gaseous HfCp2(OH)2⁺, doublet, cation of: bis(cyclopentadienyl)dihydroxohafnium
functional: ωB97X-D3(BJ)
highest Hirshfeld spin population on one cyclopentadienyl ligand: 0.76
Hirshfeld spin population per hydroxo ligand: 0.03